Calculated properties

Mg<sub>6</sub>Si<sub>2</sub>SO [C2/m, #12] by DFT (PBEsol) => volume 17.7 Å³ per atom
Mg<sub>3</sub>HgTe<sub>2</sub>Se<sub>2</sub> [Cmm2, #35] by PET-OMat-S (machine-learned potential) => transverse speed of sound in a polycrystal 1.747 km/s, elastic Debye temperature 185.2 K
MoIr<sub>2</sub>(001) surface [I4<sub>1</sub>/amd, #141], 17.3 Å film by r2SCAN+SOC => density of states within about 0.2 eV of the Fermi level 0.699 states/eV per atom
YCoSb<sub>2</sub>(100) surface [P4/nmm, #129], 8.5 Å film by PBEsol+SOC (remark: doubtful: it includes the strain energy of another functional's geometry) => surface energy 1.08 J/m²
Hg<sub>2</sub>SeTe [I-42d, #122], sulfur-on-tellurium substitution, 1 in 8 by r2SCAN meta-GGA => substitution energy 0.11 eV
Mo6Ag [Fmmm], (001) surface, 15.8 Å film by r2SCAN+SOC => calculated band gap 0.00 eV
LaScGa2 [P4/mmm], Hf substituting for La, 1 in 8 by SevenNet-0 (machine-learned potential) (remark: doubtful: it relaxed to a cell whose proportions differ from the given one's by over 8%) => substitution energy 0.66 eV
Hf<sub>2</sub>ZrNbN<sub>4</sub>(11-20) surface [R-3m, #166], 6.3 Å film by DFT (PBEsol) => work function 3.25 eV
K<sub>2</sub>CaSn<sub>2</sub>S<sub>4</sub> [C2/m, #12], neutral missing sulfur atom (5-fold site), 27-atom cell, from the pure elements by r2SCAN+rVV10 (remark: doubtful: it includes the strain energy of another functional's geometry) => formation energy 3.13 eV
V2Fe2PtNi3 [I4mm] by DFT (PBEsol) => net magnetic moment 0.80 μB per atom
sodium orthothioborate (Na<sub>3</sub>BS<sub>3</sub>) [C2/c, #15], chlorine-on-sulfur substitution (site 2 of 2), 1 in 12 by r2SCAN meta-GGA => net spin moment of the cell 1 μB, largest spin moment on one atom 0.298 μB
Ba4Pb2Bi5 [P2/m] by DFT (PBEsol) => transverse speed of sound in a polycrystal 1.382 km/s, elastic Debye temperature 137.6 K